Computed values

1. (101) surface of α-cristobalite SiO₂ with a single-silanol density of 4.9 nm⁻², etch step (*NH)(*O)2SiF + CH3F(g) → (*NH)(*O)SiF2 + *OCH3 (CH3F breaking the Si-O back bond; NH in place of one of the site's O neighbours), simulation cell of 1.63 nm²: HSE06-D3(BJ)//r2SCAN+rVV10 (remark: r2SCAN+rVV10 missed its lab check on barriers) barrier height ΔE‡ above the adsorbed pre-reaction complex 3.56 eV, barrier height relative to the separated reactants 3.15 eV, backward barrier 2.05 eV
2. β-Si3N4(0001) with 6.0 NH2 and 6.0 NH per nm², reaction N-BCl2* + NH3 + NH3 → N-BCl(NH2)* + NH3·HCl (co-reactant's ligand exchange; following N-H* + BCl3 → N-BCl2* + HCl; the grafted B is bonded to one NH of the surface), 1.50 nm² cell: HSE06-D3(BJ)//r2SCAN+rVV10 (remark: r2SCAN+rVV10 missed its lab check on barriers) ΔE‡ (from the adsorbed state) 0.48 eV, transition state energy with respect to the isolated reactants -0.88 eV, energy barrier of the reverse surface reaction, from adsorbed products 0.63 eV